First-principles data

Q: What does r2SCAN+rVV10//rev-vdW-DF2 give for the reaction Ir(cod)(Cp)* → Ir(cyclo[CCHCHCHCH])(cod)* + H* on Ir(111) precovered with 1.2 (Cp) per nm² (1.61 nm² cell, cod: 1,5-cyclooctadiene) (remark: the same calculation in rev-vdW-DF2 missed its lab check on clean surfaces' barriers; it binds differently on the clean surface)?
A: The coverage-induced shift of the transition-state energy from its clean-surface value, both relative to the gas phase is 0.40 eV.

Task: estimate the rev-vdW-DF2 result for the reaction Cu(hfac)(cod)* → Cu(hfac)* + cod* on Al-terminated θ-CuAl2(001) precovered with 1.6 CH3CH(CH2)CH3 per nm² (1.83 nm² cell, cod: 1,5-cyclooctadiene, hfac: hexafluoroacetylacetonate) (remark: this method missed its lab check on clean surfaces' barriers; the layer has a lower arrangement that the search missed; the saddle has no imaginary mode on a rigid slab; the surface itself rearranges; the layer rearranges into a lower form than its reference; the clean surface's value is doubtful; further bonds break past the saddle).
Answer: coverage-induced shift of the transition-state energy from its clean-surface value, both relative to the gas phase 0.02 eV